Computed values

r²SCAN+rVV10 with HSE06 band edges run on Mg2NF(001)/Sr2TiO4(001) junction finished: valence band step from the substrate to the film = 0.64 eV, conduction band step from the substrate to the film = 0.78 eV
r²SCAN+rVV10 run on P4/mmm TaRu(110) on Fdd2 PtF4(110) (remark: this method failed a lab check: work of separation) finished: work of separation W_sep = 5.05 J/m^2
r²SCAN with HSE06 band edges run on F-terminated diamond(001)–Ru2Si interface (remark: this method failed its lab check) finished: E_c − E_F at the interface = 1.60 eV, E_F − E_v at the interface = 3.70 eV
r²SCAN+rVV10 run on CaF2(111) with a Ba3SnO(111) overlayer (remark: this method failed a lab check: work of separation) finished: work of separation W_sep = 0.79 J/m^2
r²SCAN+rVV10 run on Fe(110) with an YF3(101) overlayer (remark: an idealized interface; this method failed its lab check) finished: ion-relaxed inverse interfacial capacitance C_i⁻¹ = 0.5 m²/F, ΔEOT in the static (relaxed-ion) limit = 0.2 Å
r²SCAN+rVV10 with HSE06 band edges run on Cmcm BaPd(010) on P-3c1 Mg4Nb2O9(0001) (remark: this method failed a lab check: a barrier's change between two metals on one substrate) finished: E_c − E_F at the interface = 0.32 eV, E_F − E_v at the interface = 4.93 eV
r²SCAN+rVV10 run on hexagonal Co(0001) with a trigonal La2O3(0001) overlayer (remark: this method missed its lab check) finished: film electronic permittivity (out-of-plane) = 4.42
r²SCAN with HSE06 band edges run on β-Ga2O3(010)–ErAu interface (remark: this method failed its lab check; 4f levels left out) finished: E_c − E_F at the interface = 0.00 eV, E_F − E_v at the interface = 4.18 eV
r²SCAN with HSE06 band edges run on SiGe(110)–WIr interface (remark: this method failed its lab check) finished: E_c − E_F at the interface = 0.71 eV, E_F − E_v at the interface = 0.32 eV
r²SCAN+rVV10 run on WC(11-20) with an Y4C5(110) overlayer finished: work of separation W_sep = 2.99 J/m^2, shortest film–substrate distance = 1.47 Å, V_CPD = -1.20 eV
r²SCAN+rVV10 with HSE06 band edges run on ZrTe2(0001)/InSe(0001) (P6_3/mmc) interface (remark: this method failed a lab check: a barrier's change between two metals on one substrate) finished: E_c − E_F at the interface = 0.52 eV, E_F − E_v at the interface = 0.61 eV
r²SCAN+rVV10 with HSE06 band edges run on NaF(100)/HfSiO4(110) junction finished: valence band step from the substrate to the film = -0.07 eV, conduction band step from the substrate to the film = 1.47 eV
HSE06 with spin–orbit coupling run on junction between Cd0.4375Mg0.5625S0.3125Se0.6875 and MgSe0.8125S0.1875 (substrate: InP(001)) finished: conduction band step from the first layer to the second layer = 0.642 eV, valence band step from the second layer to the first layer = 0.360 eV, theoretical band gap of the first layer = 2.604 eV, theoretical band gap of the second layer = 3.606 eV
r²SCAN+rVV10 with HSE06 band edges run on I4/mcm Nb5Si3(110) on P212121 BaGeO3(001) (remark: this method failed a lab check: a barrier's change between two metals on one substrate) finished: E_c − E_F at the interface = 0.23 eV, E_F − E_v at the interface = 5.27 eV
DFT (r2SCAN) run on InAlAs2(001)–Ti2In5 interface finished: interfacial energy γ = 0.65 J/m^2
r²SCAN with HSE06 band edges run on Mo2N on ZnO(0001) (remark: this method failed its lab check) finished: E_c − E_F at the interface = 0.13 eV, E_F − E_v at the interface = 2.37 eV
r²SCAN with hybrid band edges run on La0.9Nb0.1O1.6 deposited on GaN (remark: a learned potential made the glass; this method failed a lab check: barrier for electrons) finished: conduction-band offset ΔE_c (insulator minus the semiconductor) = 1.679 eV
r²SCAN+rVV10 run on InGaP2(100) [zincblende (110)] with a Mg3NF3(100) overlayer finished: work of separation W_sep = 0.50 J/m^2, shortest film–substrate distance = 2.35 Å, interface dipole Δ = -0.86 eV
r²SCAN+rVV10 run on InF3(0001) with a Ti2AlC(0001) overlayer finished: shortest film–substrate distance = 2.10 Å, interface dipole Δ = -1.04 eV
r²SCAN with HSE06 band edges run on Ge(111)–Y5Si3 interface finished: E_c − E_F at the interface = 0.37 eV, E_F − E_v at the interface = 0.28 eV
DFT (r2SCAN) run on amorphous GaScO3 on monolayer WSe2 (remark: a learned potential made the glass; this method failed its lab check) finished: insulator mass density ρ = 4.234 g/cm^3, optical dielectric constant of the insulator = 3.668
r²SCAN+rVV10 with HSE06 band edges run on CuRhO2(10-14)/KO(010) junction finished: valence band step from the substrate to the film = 0.00 eV, conduction band step from the substrate to the film = -1.94 eV
r²SCAN with HSE06 band edges run on BeTe(110)–V interface (remark: this method failed a lab check: a barrier's change between two contacts on one III–V crystal; this method failed a lab check: a barrier's change between two nitrides or other such compounds on Si or Ge) finished: E_c − E_F at the interface = 1.23 eV, E_F − E_v at the interface = 1.18 eV
r²SCAN+rVV10 run on AgMg(110) in contact with baddeleyite-type ZrO2(111) (remark: this method failed a lab check: a work of adhesion's change between two substrates) finished: work of separation W_sep = 0.97 J/m^2, W_ad (capped at 2γ_metal) = 0.97 J/m^2, contact angle (CA) = 97 degrees
r²SCAN with HSE06 band edges run on AlGaAs2(001)–VN interface (remark: this method failed a lab check: a barrier's change between two contacts on one III–V crystal; this method failed a lab check: a barrier's change between two nitrides or other such compounds on Si or Ge) finished: E_c − E_F at the interface = 1.23 eV, E_F − E_v at the interface = 0.51 eV
DFT (r2SCAN) run on P0.6Ti0.4O2.3 deposited on GaN (remark: a learned potential made the glass) finished: insulator mass density ρ = 2.350 g/cm^3, optical dielectric constant of the insulator = 2.706
r²SCAN+rVV10 run on P42/mnm GeO2(100) on F-43m BeSe(110) finished: work of separation W_sep = 0.93 J/m^2, shortest film–substrate distance = 1.50 Å, interface dipole Δ = 0.02 eV
r²SCAN+rVV10 run on Ta2C(0001) with a MnAl(201) overlayer finished: work of separation W_sep = 4.06 J/m^2, shortest film–substrate distance = 2.59 Å, V_CPD = -0.76 eV
r²SCAN+rVV10 run on Mo(110) in contact with MgAl2O4(001) (remark: this method failed a lab check: a work of adhesion's change between two substrates) finished: work of separation W_sep = 1.03 J/m^2, W_ad (capped at 2γ_metal) = 1.03 J/m^2, contact angle (CA) = 134 degrees
r²SCAN+rVV10 run on NbS2 contact to ML PtTe2 finished: W_ad (unrelaxed) = 0.406 J/m^2, height of the monolayer above the substrate surface = 3.079 Å, WF of the contact = 6.283 eV, vacuum level change (sheet-covered minus bare surface) = -1.432 eV
r²SCAN+rVV10 run on Im-3m Ta(110) on Fm-3m YP(100) finished: work of separation W_sep = 2.64 J/m^2, shortest film–substrate distance = 2.49 Å, V_CPD = 0.87 eV
r²SCAN with HSE06 band edges run on PtSi on Si(110), with segregated Ga (remark: this method failed its lab check) finished: E_c − E_F at the interface = 0.70 eV, E_F − E_v at the interface = 0.42 eV